Cd2Hg2STe3 (Cm), (010) surface, 9.0 Å film / HISS / electron affinity (EA): 4.03 eV
Hf3SSe2Te3 (No. 146), 2D slab, 1 layer / r2SCAN+D3(BJ) / electron affinity (EA): 4.66 eV
KHI2 (I4/mcm), (100) surface, 11.8 Å film / vdW-DF3-opt1 / electron affinity (EA): 2.45 eV
SrMgSn (Pnma), (001) surface, 13.1 Å film / DFT (PBEsol) / electron affinity (EA): 2.39 eV